Computed values

## La3Ta2N6 [I4/mmm], (101)-oriented surface, 11.9 Å film
HSE06 hybrid DFT results
remark: doubtful: it includes the strain energy of another functional's geometry
γ_surf: 1.27 J m⁻²

## PdBiSe [P213], (001)-oriented surface, 9.6 Å film
r²SCAN+SOC results
remark: doubtful: it includes the strain energy of another functional's geometry
γ_surf: 0.48 J m⁻²

## Co2AlSi [Fm-3m], (110) surface, 5.9 Å film
PET-OMat-S (machine-learned potential) results
γ_surf: 1.46 J m⁻²

## NbPd2Al3 [P4/mmm], (101) surface, 8.5 Å film
GGA-PBEsol results
γ_surf: 1.98 J m⁻²

## Ba4GeBr4 [C2/m], (001)-oriented surface, 10.0 Å film
rev-vdW-DF2 results
remark: doubtful: it includes the strain energy of another functional's geometry
γ_surf: 0.16 J m⁻²

## NiBi [Cmcm], (100) surface, 7.4 Å film
r2SCAN meta-GGA results
γ_surf: 0.84 J m⁻²

## ZrHgS2 [R-3m], (11-20) surface, 5.4 Å film
PET-MAD-S 1.6 (machine-learned potential) results
γ_surf: 0.73 J m⁻²

## Ta3Mo3C4 [P4mm], (110)-oriented surface, 6.6 Å film
GGA-PBEsol results
γ_surf: 2.05 J m⁻²

## VNiGe [P21/m], (001) surface, 6.7 Å film
r2SCAN meta-GGA results
γ_surf: 1.43 J m⁻²

## CaSn2Te3 [Immm], (001)-oriented surface, 13.4 Å film
r²SCAN+SOC results
remark: doubtful: it includes the strain energy of another functional's geometry
γ_surf: 0.39 J m⁻²

## AlZrTaO6 [P42nm], (100)-oriented surface, 9.3 Å film
MACE-MPA-0 (machine-learned potential) results
γ_surf: 0.98 J m⁻²

## LaNbPO [P4/nmm], (100)-oriented surface, 10.0 Å film
SevenNet-l3i5 (machine-learned potential) results
γ_surf: 1.08 J m⁻²

## AlBiS2 [R-3m], (11-20) surface, 10.5 Å film
HSE06 hybrid DFT results
remark: doubtful: it includes the strain energy of another functional's geometry
γ_surf: 0.37 J m⁻²

## CsNa2Bi [Fm-3m], (110)-oriented surface, 8.6 Å film
DFT-LDA results
γ_surf: 0.41 J m⁻²

## LaO2 [C2/m], (010)-oriented surface, 6.1 Å film
r2SCAN meta-GGA results
γ_surf: 1.08 J m⁻²

## PtPd2Au [R-3m], (11-20)-oriented surface, 11.1 Å film
HSE12s results
remark: doubtful: it includes the strain energy of another functional's geometry
γ_surf: 1.45 J m⁻²